| Crystal | System | Theory | Remark | Standard Gibbs energy change at 25 °C [kJ/mol] |
|---|---|---|---|---|
| aqueous conversion of [Ga(C6H6NO6)(H2O)2] (octahedral, singlet, ligand bound by 1 amine N and 3 carboxyl O) to [Ga(C6H6NO6)(H2O)] (trigonal bipyramidal, singlet, ligand bound by 1 amine N and 3 carboxyl O) | balanced by liquid water; ligand, in any protonation state: nitrilotriacetate | r²SCAN-D4/SMD//B3LYP-D4 with no outer waters | not checked against measurements | 15.0 |
| aqueous conversion of [Cu(NH3)5(H2O)]³⁺ (octahedral, triplet) to [Cu(NH3)5]³⁺ (square pyramidal, singlet) | reaction balanced with liquid water | LC-ωPBE-D3(BJ)/SMD//B3LYP-D4 with no outer waters | not checked against measurements | 2.5 |
| aqueous conversion of [Hf(C7H4O3)(H2O)6]²⁺ (square antiprismatic, singlet, ligand bound by 1 carboxyl O and 1 phenolic O) to [Hf(C7H5O3)(OH)(H2O)5]²⁺ (dodecahedral, singlet, ligand bound by 2 carboxyl O, protonated at phenolic O) | balanced by liquid water; ligand, in any protonation state: salicylate | r²SCAN-D4/SMD//B3LYP-D4 with no outer waters | not checked against measurements | -3.4 |
| aqueous conversion of [Ti(NH3)(OH)4(H2O)] (distorted octahedral, singlet) to [TiO(NH3)(OH)2] (tetrahedral, singlet) | reaction balanced with liquid water | ωB97M-V/SMD//B3LYP-D4 with no outer waters | not checked against measurements | 2.5 |
| aqueous conversion of [Ge(HPO4)(H2PO4)(OH)3(H2O)]²⁻ (octahedral, singlet, ligand bound by 2 phosphoryl O, protonated at phosphoryl O ×3) to [Ge(HPO4)2(OH)2]²⁻ (tetrahedral, singlet, ligand bound by 2 phosphoryl O, protonated at phosphoryl O ×2) | balanced by liquid water; ligand, in any protonation state: phosphate | PBE0-D3(BJ)/SMD//B3LYP-D4 with no outer waters | not checked against measurements | -20.2 |
| the aqueous conversion of [Ce(C2H4O7P2)(H2O)4]⁻ (roughly pentagonal bipyramidal, doublet, ligand bound by 3 phosphoryl O, protonated at alcohol O) to [Ce(C2H5O7P2)(OH)(H2O)3]⁻ (octahedral, doublet, ligand bound by 2 phosphoryl O, protonated at alcohol O and phosphoryl O) | balanced by liquid water; ligand, in any protonation state: 1-hydroxyethane-1,1-diphosphonate | PBE0-D3(BJ)/SMD//B3LYP-D4 with no outer waters | not checked against measurements | 4.9 |
| the aqueous conversion of [Pb(C4H3O6)(H2O)]⁻ (distorted seesaw, singlet, ligand bound by 1 alcohol O, 1 alcohol OH and 1 carboxyl O, protonated at coordinated alcohol O) to [Pb(C4H3O6)]⁻ (trigonal pyramidal, singlet, ligand bound by 1 alcohol O and 2 carboxyl O, protonated at alcohol O) | balanced by liquid water; ligand, in any protonation state: L-tartrate | LC-ωPBE-D3(BJ)/SMD//B3LYP-D4 with no outer waters | not checked against measurements | -17.0 |
| aqueous conversion of [Fe(C2H8N2)2(H2O)2]²⁺ (octahedral, quintet, ligand bound by 4 amine N) to [Fe(C2H8N2)2(H2O)]²⁺ (trigonal bipyramidal, quintet, ligand bound by 4 amine N) | balanced by liquid water; ligand, in any protonation state: ethylenediamine | PBE0-D3(BJ)/SMD//B3LYP-D4 with no outer waters | not checked against measurements | 7.8 |